First-principles data

We ran binary-encounter-Bethe (BEB) theory on G0W0 levels//ωB97X-D3(BJ) on gaseous OsI2 (name: osmium diiodide) (remark: not checked against measurements) and found that its total electron-impact ionization cross section at 70 eV is 16.9 Å², its total electron-impact ionization cross section at 100 eV is 15.6 Å², its total electron-impact ionization cross section at 200 eV is 11.6 Å², its total electron-impact ionization cross section at 500 eV is 6.49 Å² and its total electron-impact ionization cross section at 1000 eV is 3.86 Å². When gaseous AlFI (name: fluoroiodoaluminium) is calculated with binary-encounter-Bethe (BEB) theory on G0W0 levels//ωB97X-D3(BJ) (remark: not checked against measurements), the total electron-impact ionization cross section at 70 eV is 9.33 Å², the total electron-impact ionization cross section at 100 eV is 8.73 Å², the total electron-impact ionization cross section at 200 eV is 6.61 Å², the total electron-impact ionization cross section at 500 eV is 3.78 Å² and the total electron-impact ionization cross section at 1000 eV is 2.27 Å². We ran binary-encounter-Bethe (BEB) theory on G0W0 levels//ωB97X-D3(BJ) on gaseous RuBr2(CO)3 (name: dibromotricarbonylruthenium) (remark: not checked against measurements) and found that its total electron-impact ionization cross section at 70 eV is 22.7 Å², its total electron-impact ionization cross section at 100 eV is 22.2 Å², its total electron-impact ionization cross section at 200 eV is 17.8 Å², its total electron-impact ionization cross section at 500 eV is 10.6 Å² and its total electron-impact ionization cross section at 1000 eV is 6.48 Å². We ran binary-encounter-Bethe (BEB) theory on G0W0 levels//ωB97X-D3(BJ) on gaseous VCl4 (name: vanadium tetrachloride) (remark: not checked against measurements) and found that its total electron-impact ionization cross section at 70 eV is 16.6 Å², its total electron-impact ionization cross section at 100 eV is 16.0 Å², its total electron-impact ionization cross section at 200 eV is 12.6 Å², its total electron-impact ionization cross section at 500 eV is 7.38 Å² and its total electron-impact ionization cross section at 1000 eV is 4.46 Å². We ran binary-encounter-Bethe (BEB) theory on G0W0 levels//ωB97X-D3(BJ) on gaseous Ga(SH) (name: (sulfanyl)gallium) (remark: not checked against measurements) and found that its total electron-impact ionization cross section at 70 eV is 8.08 Å², its total electron-impact ionization cross section at 100 eV is 7.56 Å², its total electron-impact ionization cross section at 200 eV is 5.83 Å², its total electron-impact ionization cross section at 500 eV is 3.50 Å² and its total electron-impact ionization cross section at 1000 eV is 2.19 Å². We ran binary-encounter-Bethe (BEB) theory on G0W0 levels//ωB97X-D3(BJ) on gaseous Hf(OMe)3(SMe) (name: (methanethiolato)trimethoxohafnium) (remark: not checked against measurements) and found that its total electron-impact ionization cross section at 70 eV is 26.6 Å², its total electron-impact ionization cross section at 100 eV is 26.0 Å², its total electron-impact ionization cross section at 200 eV is 20.8 Å², its total electron-impact ionization cross section at 500 eV is 12.3 Å² and its total electron-impact ionization cross section at 1000 eV is 7.46 Å². We ran binary-encounter-Bethe (BEB) theory on G0W0 levels//ωB97X-D3(BJ) on gaseous LiCl (name: lithium chloride) (remark: not checked against measurements) and found that its total electron-impact ionization cross section at 70 eV is 6.35 Å², its total electron-impact ionization cross section at 100 eV is 5.83 Å², its total electron-impact ionization cross section at 200 eV is 4.28 Å², its total electron-impact ionization cross section at 500 eV is 2.37 Å² and its total electron-impact ionization cross section at 1000 eV is 1.40 Å². We ran binary-encounter-Bethe (BEB) theory on G0W0 levels//ωB97X-D3(BJ) on gaseous GeH(SiH3) (name: hydrido(silyl)germanium) (remark: not checked against measurements) and found that its total electron-impact ionization cross section at 70 eV is 9.46 Å², its total electron-impact ionization cross section at 100 eV is 8.55 Å², its total electron-impact ionization cross section at 200 eV is 6.10 Å², its total electron-impact ionization cross section at 500 eV is 3.30 Å² and its total electron-impact ionization cross section at 1000 eV is 1.93 Å². When gaseous BMe(OH2) (name: aqua(methyl)boron) is calculated with binary-encounter-Bethe (BEB) theory on G0W0 levels//ωB97X-D3(BJ) (remark: not checked against measurements), the total electron-impact ionization cross section at 70 eV is 7.92 Å², the total electron-impact ionization cross section at 100 eV is 7.73 Å², the total electron-impact ionization cross section at 200 eV is 6.18 Å², the total electron-impact ionization cross section at 500 eV is 3.65 Å² and the total electron-impact ionization cross section at 1000 eV is 2.22 Å². We ran binary-encounter-Bethe (BEB) theory on G0W0 levels//ωB97X-D3(BJ) on gaseous SiH2Cl (name: chlorosilyl radical) (remark: not checked against measurements) and found that its total electron-impact ionization cross section at 70 eV is 7.72 Å², its total electron-impact ionization cross section at 100 eV is 7.20 Å², its total electron-impact ionization cross section at 200 eV is 5.37 Å², its total electron-impact ionization cross section at 500 eV is 2.99 Å² and its total electron-impact ionization cross section at 1000 eV is 1.77 Å². We ran binary-encounter-Bethe (BEB) theory on Hartree-Fock orbitals with an ωB97M-V threshold on gaseous SbMe2Ph (name: dimethyl(phenyl)antimony) (remark: not checked against measurements) and found that its total electron-impact ionization cross section at 70 eV is 23.2 Å², its total electron-impact ionization cross section at 100 eV is 22.2 Å², its total electron-impact ionization cross section at 200 eV is 17.2 Å², its total electron-impact ionization cross section at 500 eV is 9.87 Å² and its total electron-impact ionization cross section at 1000 eV is 5.94 Å². We ran binary-encounter-Bethe (BEB) theory on G0W0 levels//ωB97X-D3(BJ) on gaseous Ga(OEt) (name: ethoxogallium) (remark: not checked against measurements) and found that its total electron-impact ionization cross section at 70 eV is 11.0 Å², its total electron-impact ionization cross section at 100 eV is 10.8 Å², its total electron-impact ionization cross section at 200 eV is 8.92 Å², its total electron-impact ionization cross section at 500 eV is 5.53 Å² and its total electron-impact ionization cross section at 1000 eV is 3.47 Å². We ran binary-encounter-Bethe (BEB) theory on G0W0 levels//ωB97X-D3(BJ) on gaseous PBr (name: phosphorus monobromide) (remark: not checked against measurements) and found that its total electron-impact ionization cross section at 70 eV is 8.08 Å², its total electron-impact ionization cross section at 100 eV is 7.44 Å², its total electron-impact ionization cross section at 200 eV is 5.44 Å², its total electron-impact ionization cross section at 500 eV is 2.99 Å² and its total electron-impact ionization cross section at 1000 eV is 1.76 Å². We ran binary-encounter-Bethe (BEB) theory on G0W0 levels//ωB97X-D3(BJ) on gaseous CHI (name: iodomethylene) (remark: not checked against measurements; a ground state's spin is unsure) and found that its total electron-impact ionization cross section at 70 eV is 7.82 Å², its total electron-impact ionization cross section at 100 eV is 7.25 Å², its total electron-impact ionization cross section at 200 eV is 5.38 Å², its total electron-impact ionization cross section at 500 eV is 2.99 Å² and its total electron-impact ionization cross section at 1000 eV is 1.77 Å². When gaseous MoOF (name: fluorooxomolybdenum) is calculated with binary-encounter-Bethe (BEB) theory on G0W0 levels//ωB97X-D3(BJ) (remark: not checked against measurements), the total electron-impact ionization cross section at 70 eV is 7.57 Å², the total electron-impact ionization cross section at 100 eV is 7.68 Å², the total electron-impact ionization cross section at 200 eV is 6.57 Å², the total electron-impact ionization cross section at 500 eV is 4.12 Å² and the total electron-impact ionization cross section at 1000 eV is 2.57 Å². We ran binary-encounter-Bethe (BEB) theory on G0W0 levels//ωB97X-D3(BJ) on gaseous TiCl3(SMe) (name: trichloro(methanethiolato)titanium) (remark: not checked against measurements) and found that its total electron-impact ionization cross section at 70 eV is 20.4 Å², its total electron-impact ionization cross section at 100 eV is 19.6 Å², its total electron-impact ionization cross section at 200 eV is 15.2 Å², its total electron-impact ionization cross section at 500 eV is 8.74 Å² and its total electron-impact ionization cross section at 1000 eV is 5.25 Å². We ran binary-encounter-Bethe (BEB) theory on G0W0 levels//ωB97X-D3(BJ) on gaseous Zn(OH) (name: hydroxozinc) (remark: not checked against measurements) and found that its total electron-impact ionization cross section at 70 eV is 5.39 Å², its total electron-impact ionization cross section at 100 eV is 5.48 Å², its total electron-impact ionization cross section at 200 eV is 4.89 Å², its total electron-impact ionization cross section at 500 eV is 3.33 Å² and its total electron-impact ionization cross section at 1000 eV is 2.18 Å². When gaseous FeS (name: iron monosulfide) is calculated with binary-encounter-Bethe (BEB) theory on Hartree-Fock orbitals with an ωB97M-V threshold (remark: not checked against measurements), the total electron-impact ionization cross section at 70 eV is 8.21 Å², the total electron-impact ionization cross section at 100 eV is 7.68 Å², the total electron-impact ionization cross section at 200 eV is 5.96 Å², the total electron-impact ionization cross section at 500 eV is 3.56 Å² and the total electron-impact ionization cross section at 1000 eV is 2.20 Å². We ran binary-encounter-Bethe (BEB) theory on G0W0 levels//ωB97X-D3(BJ) on gaseous GeCl2(NH2) (name: amidodichlorogermanium) (remark: not checked against measurements) and found that its total electron-impact ionization cross section at 70 eV is 13.1 Å², its total electron-impact ionization cross section at 100 eV is 12.4 Å², its total electron-impact ionization cross section at 200 eV is 9.53 Å², its total electron-impact ionization cross section at 500 eV is 5.43 Å² and its total electron-impact ionization cross section at 1000 eV is 3.25 Å². When gaseous InMe2(CH2SiMe3) (name: dimethyl(trimethylsilylmethyl)indium) is calculated with binary-encounter-Bethe (BEB) theory on G0W0 levels//ωB97X-D3(BJ) (remark: not checked against measurements), the total electron-impact ionization cross section at 70 eV is 27.7 Å², the total electron-impact ionization cross section at 100 eV is 26.6 Å², the total electron-impact ionization cross section at 200 eV is 20.8 Å², the total electron-impact ionization cross section at 500 eV is 12.2 Å² and the total electron-impact ionization cross section at 1000 eV is 7.38 Å². When gaseous GeMeF (name: fluoro(methyl)germanium) is calculated with binary-encounter-Bethe (BEB) theory on G0W0 levels//ωB97X-D3(BJ) (remark: not checked against measurements), the total electron-impact ionization cross section at 70 eV is 7.65 Å², the total electron-impact ionization cross section at 100 eV is 7.51 Å², the total electron-impact ionization cross section at 200 eV is 6.06 Å², the total electron-impact ionization cross section at 500 eV is 3.61 Å² and the total electron-impact ionization cross section at 1000 eV is 2.20 Å². We ran binary-encounter-Bethe (BEB) theory on G0W0 levels//ωB97X-D3(BJ) on gaseous HfCl3(NEt2) (name: trichloro(diethylamido)hafnium) (remark: not checked against measurements) and found that its total electron-impact ionization cross section at 70 eV is 28.0 Å², its total electron-impact ionization cross section at 100 eV is 27.1 Å², its total electron-impact ionization cross section at 200 eV is 21.2 Å², its total electron-impact ionization cross section at 500 eV is 12.3 Å² and its total electron-impact ionization cross section at 1000 eV is 7.40 Å². When gaseous RhMe(CO)3 (name: tricarbonyl(methyl)rhodium) is calculated with binary-encounter-Bethe (BEB) theory on G0W0 levels//ωB97X-D3(BJ) (remark: not checked against measurements), the total electron-impact ionization cross section at 70 eV is 18.6 Å², the total electron-impact ionization cross section at 100 eV is 18.6 Å², the total electron-impact ionization cross section at 200 eV is 15.4 Å², the total electron-impact ionization cross section at 500 eV is 9.45 Å² and the total electron-impact ionization cross section at 1000 eV is 5.83 Å². When gaseous IrS2 (name: iridium disulfide) is calculated with binary-encounter-Bethe (BEB) theory on G0W0 levels//ωB97X-D3(BJ) (remark: not checked against measurements; spin-contaminated), the total electron-impact ionization cross section at 70 eV is 14.1 Å², the total electron-impact ionization cross section at 100 eV is 13.3 Å², the total electron-impact ionization cross section at 200 eV is 10.2 Å², the total electron-impact ionization cross section at 500 eV is 5.88 Å² and the total electron-impact ionization cross section at 1000 eV is 3.53 Å².